Calculated properties

elementary step Si2H6* → SiH3SiH2* + H* on NiSi(111) (Ni/Si termination) precovered with 1.9 ethylcyclopentadienyl (EtCp) per nm², simulation cell of 1.54 nm² in the surface plane | rev-vdW-DF2 (remark: this method missed its lab check on clean surfaces' barriers; it binds differently on the clean surface; the clean surface's cell may differ in width; the clean surface's value is doubtful) | coverage-induced shift of the transition-state energy from its clean-surface value, both relative to the gas phase: 0.08 eV
clean germanium (111) surface with a 2×2 array of adatoms, reaction In(CH3)3(g) → In(CH3)2* + CH3* (dissociative adsorption; In(CH3)2 goes to the Ge rest atom and CH3 to the Ge adatom) at an adatom and the nearest rest atom (bare Ge and bare Ge), 1.66 nm² slab cell | r2SCAN+rVV10 | transition-state interatomic distance of the In–Ge bond made in the reaction: 2.76 Å | transition-state interatomic distance of the C–Ge bond made in the reaction: 2.55 Å | d(In–C) at the TS (bond cleaved): 2.37 Å | lower-bound estimate of the transition structure's imaginary frequency: 248 cm^-1
hafnium oxide (HfO2) [Pca2_1], Al dopant on a Hf site neighboring a Ta dopant on a Hf site, most favourable atomic arrangement for each defect charge | DD-r2SCAN (remark: the supercell may bias an open shell's anisotropy; not checked against measurements) | rate of change of the formation energy with equibiaxial tensile strain in (001), charge +1, Fermi level at the top of the valence band: 125 meV/% | rate of change of formation energy with axial tensile strain, stress applied along [100] only, charge +1, electron chemical potential at the valence band maximum: -8 meV/%
dissociation of adsorbed O2 into 2 adsorbed O atoms on Ir(211) at an O precoverage of 9.1 nm⁻², simulation cell of 1.09 nm² in the surface plane | rev-vdW-DF2 (remark: this method missed its lab check on clean surfaces' barriers; the layer rearranges into a higher form than its reference, and a lower one may exist; the layer has a lower arrangement that the search missed; the search may have missed a lower arrangement of the layer) | reaction barrier measured from the adsorbed reactant: 0.22 eV | reverse reaction barrier with respect to separately adsorbed products: 1.50 eV
a single Pd adatom at a close-packed step of Rh(100) | RPBE (remark: the same calculation in r2SCAN+rVV10 missed its lab check on metal adatoms) | atomic adsorption energy at the ascending step edge, relative to the free atom (negative if bound): -3.360 eV
polar orthorhombic (Pca21) Hf0.5Zr0.5O2 with Sr on 3.12% of the cation sites and compensating vacancies on 1.56% of the O sites, (111) film at -1% biaxial strain, one quasi-random Zr16Hf15SrO63 cell, lowest unconstrained path found for polarization reversal in 32 formula units | r2SCAN+rVV10 | average volume per cation in the transition-state structure: 33.69 Å3 | calculated band gap (at the transition state): 4.14 eV
Cu3Sn [Pmmn], D0a, cell axes b < c < a, [001] uniaxial tensile loading, transverse and shear stresses relaxed | DFT-r2SCAN | volume change at 1% tensile strain: 0.3 % | volume change at 2.5% tensile strain: 0.8 % | volume change at 5% tensile strain: 1.7 % | volume change at 7.5% tensile strain: 2.7 % | volume change at 10% tensile strain: 3.7 % | volume change at 12.5% tensile strain: 4.5 %
sapphire (alumina), F dopant on an O site neighboring an O vacancy defect, total magnetic moment 0 μB for q = +3 and 1 μB for q = +2, metastable configuration at q = +2 | DD-r2SCAN (remark: the pair isn't bound at some charges; such barriers missed their lab check, and real ones can be far lower) | classical electron capture barrier at charge +3 from the configuration coordinate diagram: 2.46 eV | Marcus-theory energy barrier to electron capture, initial charge +3: 1.79 eV | classical hole capture barrier at charge +2 from the configuration coordinate diagram: 1.30 eV | Eb (Marcus), hole capture, q = +2: 1.26 eV
amorphous indium gallium oxide with an atomic In:Ga ratio of 1:2, O atom (bonded to 1 In and 3 Ga; to 3 Ga without the defect; 3.50 Å from the defect) at an O vacancy (charge 0; the missing O was bonded to 2 In and 1 Ga; nearest metals Ga at 1.6 Å, In at 1.7 Å, In at 2.7 Å, In at 2.9 Å and Ga at 3.4 Å) | DFT-r2SCAN (remark: not checked against measurements; a learned potential made the glass; with the core hole its sign may differ) | initial-state ΔBE(O 1s) vs. the O mean in the defect-free film: 0.18 eV | O 1s binding energy shift without final-state effects, relative to the same atom in the absence of the defect: 0.07 eV
pristine β-Si3N4(10-10), surface N atom (bonded to 2 Si, and to Si of the adsorbate; level with the adsorbate-free surface's top heavy atom) beside reacted SiMe3Cl (split into C3H9Si (on N) and Cl (on Si)), adsorbate coverage of 0.76 per nm² | HSE06 ΔSCF on r2SCAN+rVV10 geometries (remark: its lab check passed, but had no case like this; other products may be lower) | N 1s core-level binding energy (CLBE, from the surface's pre-adsorption vacuum level, aligned to one measured peak): 402.98 eV | EB(N 1s) − EB(substrate N 1s): -0.61 eV
dissociation of adsorbed HCOOH into adsorbed HCO and adsorbed OH on Ru(0001) bearing 1.3 1,3-cyclohexadiene molecules per nm², 1.59 nm² cell, chd: 1,3-cyclohexadiene | harmonic transition-state theory on RPBE//rev-vdW-DF2 (remark: the search may have missed a lower arrangement of the layer; any barrier to entering the layer is left out) | log10(sr) at 300 °C, with sr the reactive sticking coefficient without blocking by the layer: -8.8
reaction AlH3(N(CH3)3)* → AlH3* + N(CH3)3* on Al-terminated γ-TiAl(110) precovered with 8.8 CH3 per nm², simulation cell of 1.37 nm² in the surface plane | harmonic transition-state theory on rev-vdW-DF2 (remark: this method missed its lab check on clean surfaces' barriers; the surface itself rearranges; the layer rearranges into a lower form than its reference; it may split as it lands; counts from the reactant's rearranged layer; the search may have missed a lower arrangement of the layer; may include a further rebuilding of the surface; the layer is metastable; only an estimate, as no saddle converged; may be too fast, as any rise to the separated fragments isn't counted) | log10 of the forward rate coefficient in s⁻¹ at 200 °C: 7.8 | log10 of the forward rate coefficient in s⁻¹ at 300 °C: 9.0 | log10 of the forward rate coefficient in s⁻¹ at 400 °C: 9.8
Ge on Si's site near the interface of SiO2 on Si0.5Ge0.5(001) strained to Si, 2.2 Å into the amorphous SiO2 from interface 1, at a site bonded to 4 O | DFT-HSE06 (remark: one site in one model; shallow levels aren't counted) | charge state stable throughout the band gap of Si0.5Ge0.5: 0.00 e
(101) face of α-cristobalite (SiO2) bearing 4.9 single silanols (≡Si–OH) per square nanometre, reaction Y-O-H* + InMe3 → Y-O-InMe2* + CH4 (next cycle's ligand exchange; following O-H* + YCp3 → O-Y(C5H5)2* + CpH and then O-Y(C5H5)2* + H2O → O-Y(C5H5)(OH)* + CpH and then O-Y(C5H5)(OH)* + H2O → O-Y(OH)2* + CpH; the grafted Y is bonded to three O and one OH of the surface), periodic cell with a 1.63 nm² cross section | transition-state theory on HSE06-D3(BJ)//r2SCAN+rVV10 with a ωB97M-V cluster correction (remark: r2SCAN+rVV10 missed its lab check on barriers; a surface group had already gained or lost an atom, unlike in the equation; the reference surface relaxed to a lower form; the starting fragment isn't quite the equation's) | log10 of the reaction rate per free site (s⁻¹) from the gas phase at 1 Torr and 200 °C: -1.9 | log10 of the reaction rate per free site (s⁻¹) from the gas phase at 1 Torr and 300 °C: -1.6 | log10 of the reaction rate per free site (s⁻¹) from the gas phase at 1 Torr and 400 °C: -1.4 | log10 k for the surface reaction of the adsorbed reactant (k in s⁻¹, 100 °C): -5.3 | log10 k for the surface reaction of the adsorbed reactant (k in s⁻¹, 200 °C): -1.4 | log10 k for the surface reaction of the adsorbed reactant (k in s⁻¹, 300 °C): 1.1
H loss from cyclic CH2CH2CH2CH2CH* to cyclic CH2CH2CH2CHCH* and adsorbed H on Al-terminated NiAl(100) | harmonic transition-state theory on r2SCAN+rVV10//rev-vdW-DF2 (remark: the same calculation in rev-vdW-DF2 missed its lab check on barriers) | log10 of the forward rate coefficient in s⁻¹ at 200 °C: 3.7 | log10 of the forward rate coefficient in s⁻¹ at 300 °C: 5.3 | log10 of the forward rate coefficient in s⁻¹ at 400 °C: 6.5 | log10 of the reverse rate coefficient in s⁻¹ per surface site at 300 °C, for unit coverages of the reacting species: 0.4
In-Ga-Zn oxide (amorphous, 5:1:6 metal atomic ratio), O atom (of those within 4 Å) whose 1s level changes most at an O vacancy (charge +2) | LAK ΔSCF on r2SCAN geometries (remark: not checked against measurements; a learned potential made the glass; without the cell's charged background, about 0.2 eV higher per unit of positive charge; some sites aren't minima in HSE06; some sites include a lasting rearrangement of the glass) | O 1s core-level binding energy shift relative to the O average in the defect-free film, averaged over the 5 sites bonded to 1 In and 3 Zn: 0.61 eV
aqueous complexation reaction [Co(H2O)6]³⁺ + Br⁻ = [CoBr(H2O)5]²⁺ + H2O | LC-ωPBE-D3(BJ)/SMD//B3LYP-D4 with no outer waters (remark: the same calculation in ωB97M-V/SMD missed its lab check; the method's mean absolute error on like measurements is 10.4 log units; a species may have a lower form) | log10 of the stability constant at 25 °C: 12.8
reaction Al(CH3CH(CH2)CH3)2I* → Al(CH3CH(CH2)CH3)I* + CH3CH(CH2)CH3* on Al/Cu-terminated θ-CuAl2(101) | harmonic transition-state theory on rev-vdW-DF2 (remark: this method missed its lab check on barriers) | log10 of the forward rate coefficient in s⁻¹ at 200 °C: 10.2 | log10 of the forward rate coefficient in s⁻¹ at 300 °C: 10.6 | log10 of the forward rate coefficient in s⁻¹ at 400 °C: 10.8 | log10 of the reverse rate coefficient in s⁻¹ per surface site at 300 °C, for unit coverages of the reacting species: 7.9 | reactive sticking coefficient at 300 °C (log10): 0.0
O-deficient, Ga-doped monoclinic Hf0.25Zr0.75O2 (P21/c), 6.25% of cation sites holding Ga and 1.56% of O sites empty for charge neutrality, zero external stress, random alloy modelled by one Zr23Hf7Ga2O63 SQS | DFT-HSE06 | one third of the trace of the static dielectric tensor at fixed strain: 18.5 | smallest principal static relative permittivity, strain-clamped: 15.8 | intermediate principal static κ at fixed strain: 19.0 | greatest principal value of the static relative permittivity tensor at zero strain change: 20.6
reaction H2* → 2 H* on Ru/Si-terminated CsCl-type RuSi(110) precovered with 14.4 H per nm², simulation cell of 0.97 nm² in the surface plane | optB88-vdW//rev-vdW-DF2 (remark: the same calculation in rev-vdW-DF2 missed its lab check on clean surfaces' barriers; getting through the layer probably has a higher barrier; it binds differently on the clean surface) | coverage-induced shift of the transition-state energy from its clean-surface value, both relative to the gas phase: 0.29 eV
Ti-O bond breaking by HF(aq) plus H3O⁺(aq) in TiO2 modeled as a TiF3-OTi(OH)3 cluster, via initial addition of the incoming ligand to the metal, 1 M etchant as a preformed complex, 3 added explicit waters | B3LYP-D4/C-PCM (remark: this method missed its lab check; the metal has fewer neighbors than in many solids, so may react far more easily than its film; the metal may hold too few waters; ωB97M-V's barriers on metals are below measured ones; forms with a further bridge, which can be much lower, were left out) | Gibbs free energy increase at 25 °C between the two points that define the ωB97M-V barrier: 42.2 kJ/mol
clean wurtzite ZnO(10-10), ordered monolayer of the alcohol C18H38O (R-OH → RO* + H*, R = octadecyl, H* on a surface anion) | optB88-vdW on rev-vdW-DF2 geometries (remark: not checked against measurements; a small difference, which magnifies errors; at one density or more, protons moved, so the layer isn't quite the equation's product) | differential reaction energy per molecule from 2.98 to 3.98 molecules/nm² (negative = favorable): -3.7 eV | differential reaction energy per molecule from 3.98 to 4.47 molecules/nm² (negative = favorable): -3.8 eV
silicon (Si), substitutional N neighboring substitutional Sn, net magnetization 0 μB (q = +1), 1 μB (q = 0) | DFT-r2SCAN (remark: such values missed their lab check) | energy released on relaxing charge state +1 from the equilibrium geometry of charge state 0 to its own: 0.28 eV | Huang–Rhys factor S for relaxation in charge state +1 from the geometry of charge state 0: 10 | effective harmonic phonon energy of the q = +1 potential energy curve in the +1/0 configuration coordinate diagram: 27 meV | energy released on relaxing charge state 0 from the equilibrium geometry of charge state +1 to its own: 0.07 eV | Huang–Rhys factor S for relaxation in charge state 0 from the geometry of charge state +1: 4.4 | effective harmonic phonon energy of the q = 0 potential energy curve in the +1/0 configuration coordinate diagram: 16 meV
amorphous indium zinc oxide with an atomic In:Zn ratio of 5:1, O atom (bonded to 4 In; 3.07 Å from the defect) at an O vacancy (charge +2; the missing O was bonded to 4 In; nearest metals In at 2.2 Å, In at 2.2 Å, In at 2.4 Å, In at 2.4 Å and In at 3.0 Å) | DFT-r2SCAN (remark: such values missed their lab check; a learned potential made the glass) | ¹⁷O QCC (C_Q): 3.80 MHz | ηQ: 0.87